substitutional antimony impurity at the a-Ni$_{0.50}$(Si,Ge)0.50-on-Si$_{0.5}$Ge$_{0.5}$ contact (sample 4, atomic plane 5, Si site 2, first shell of 3 Ge and 1 Si) by r2SCAN (VASP, relaxed, k points: 4, spin orbit: False) -> segregation energy from the bulk -0.54 eV, shift of the electron barrier -0.934 eV, volume added by the dopant 9.12 Å³
substitutional phosphorus impurity at the a-Ti$_{0.50}$(Si,Ge)0.50-on-Si$_{0.5}$Ge$_{0.5}$ contact (sample 12, atomic plane 2, Si site 2, first shell of 2 Ge and 2 Si) by HSE06 with spin–orbit coupling -> segregation energy from the bulk -0.68 eV, shift of the electron barrier -0.680 eV
sample 1 of the contact of amorphous Mo$_{0.33}$Si$_{0.67}$ on silicon with Si replaced by As at plane 4, site 1 (4 Si neighbours) by r2SCAN (our DFT code, on VASP's structure, k points: 4) -> segregation energy from the bulk -0.47 eV, shift of the electron barrier -0.568 eV
As at film void site 1 (neighbors Ti ×3, Si ×3) in a-Ti$_{0.62}$Si$_{0.38}$/Si contact stack sample #2 by HSE06 with spin–orbit coupling -> segregation energy from the bulk -1.55 eV, shift of the electron barrier 0.150 eV
substitutional gallium impurity at the a-Ti$_{0.33}$(Si,Ge)0.67-on-Si$_{0.5}$Ge$_{0.5}$ contact (sample 4, atomic plane 5, Si site 1, first shell of 1 Ge and 3 Si) by HSE06 with spin–orbit coupling -> segregation energy from the bulk -0.41 eV, shift of the electron barrier 1.002 eV
substitutional boron impurity at the amorphous-Ti$_{0.50}$Si$_{0.50}$-on-Si contact (sample 7, atomic plane 2, Si site 4, first shell of 1 Ti and 4 Si) by r2SCAN (our DFT code, unrelaxed) -> segregation energy from the bulk -0.31 eV, shift of the electron barrier 0.208 eV
B for Si in plane 1 (site 1, with 4 Si as neighbours) at a contact of amorphous Ni0.50Si0.50 on Si, sample 3 by HSE06 (our DFT code, unrelaxed, k points: 2) -> segregation energy from the bulk -0.17 eV, shift of the electron barrier 0.319 eV
Al impurity with 2 titanium and 6 silicon neighbours in a cavity of the amorphous Ti$_{0.50}$Si$_{0.50}$ overlayer contacting the Si substrate (site 1 of wide sample 3) by r2SCAN (VASP, unrelaxed) -> segregation energy from the bulk 0.59 eV, shift of the electron barrier 0.009 eV
C replacing Ge on the amorphous side of the Ti$_{0.50}$(Si,Ge)0.50/Si$_{0.5}$Ge$_{0.5}$ contact (site 24 of wide sample 6, 7-fold Ti coordination) by r2SCAN (VASP, relaxed) -> segregation energy from the bulk -0.51 eV, shift of the electron barrier -0.046 eV, volume added by the dopant -13.4 Å³
amorphous Ti$_{0.62}$(Si,Ge)0.38 contact to Si$_{0.5}$Ge$_{0.5}$ with Sn substituting for Si in the film (site 1 of sample 3, neighbours: 4 Ti, 3 Ge) by r2SCAN (VASP, unrelaxed, spin orbit: False) -> segregation energy from the bulk 0.38 eV, shift of the electron barrier -0.006 eV
substitutional B on Ge site 3 (4 Ti and 3 Si neighbors) in the amorphous Ti$_{0.50}$(Si,Ge)0.50 contact film on Si$_{0.5}$Ge$_{0.5}$ (wide sample 3) by r2SCAN (VASP, relaxed, k points: 3) -> segregation energy from the bulk -0.94 eV, shift of the electron barrier -0.079 eV, volume added by the dopant -18.8 Å³
sample 3 of the contact of amorphous Ti$_{0.33}$Si$_{0.67}$ on silicon with Si replaced by P at plane 4, site 1 (4 Si neighbours) by r2SCAN (our DFT code, on VASP's structure) -> segregation energy from the bulk -0.43 eV, shift of the electron barrier -0.931 eV